First-principles data

Compound	Case	Theory	Minimum bond length from adsorbed-species aluminum to surface platinum [angstrom]	Largest C-C bond length inside the adsorbate [angstrom]	Longest aluminum-oxygen bond length in the adsorbate [angstrom]	C–O bond length in the adsorbate [angstrom]
Al(acac) adsorbed on Pt(111)	acac: acetylacetonate	rev-vdW-DF2	2.41	1.49	1.82	1.30